DFT results

Q: What does r²SCAN+rVV10 give for C7H16N2O9 in No. 18?
A: The electron effective mass is 7.70 m_e.

Q: What does r²SCAN+U give for HgMo(SO4)2 in No. 148?
A: The electron effective mass is 3.30 m_e.

Task: estimate the r²SCAN+U result for Li2NiW2O8 in P-1.
Answer: electron effective mass 5.90 m_e

Q: What does r2SCAN give for RbCrP2O5S2 in No. 5?
A: The electron effective mass is 8.70 m_e.

Q: What does r2SCAN give for CaHoCuSe3 in Cmcm?
A: The electron effective mass is 0.67 m_e.

Q: What does r²SCAN+rVV10 give for Na2CeMgSe4 in P2/m?
A: The electron effective mass is 36.00 m_e.

Q: What does r2SCAN give for NaZnAlF6 in P-31c?
A: The electron effective mass is 0.60 m_e.

Task: estimate the r²SCAN+rVV10 result for K2Cr2USe6 in No. 12.
Answer: electron effective mass 1.10 m_e

Q: What does r²SCAN+rVV10 give for K2Ag2HgCl6 in No. 12?
A: The electron effective mass is 0.66 m_e.

Task: estimate the r²SCAN+rVV10 result for Cs2CeCu2Se4 in No. 12.
Answer: electron effective mass 21.00 m_e

Q: What does r2SCAN give for Ba2YF7 in No. 14?
A: The electron effective mass is 0.66 m_e.

Q: What does r2SCAN give for Fr2KPdF6 in No. 139?
A: The electron effective mass is 40.00 m_e.

Q: What does r²SCAN+rVV10 give for MnAs2Te4 in C2/m?
A: The electron effective mass is 0.31 m_e.

Task: estimate the r²SCAN+rVV10 result for KNaPo in No. 62.
Answer: electron effective mass 0.18 m_e

Task: estimate the r²SCAN+rVV10 result for C3H5N7O2 in No. 9.
Answer: electron effective mass 7.00 m_e

Q: What does r²SCAN+rVV10 give for C14H20CaO2 in No. 43?
A: The electron effective mass is 4.00 m_e.